r2SCAN+rVV10//rev-vdW-DF2 run on the reaction MoOF4* + Si* → MoOF3* + SiF* on Mo(110) (remark: this method puts whole depositions too far uphill) finished: ΔE of reaction with adsorbates at infinite separation = -0.73 eV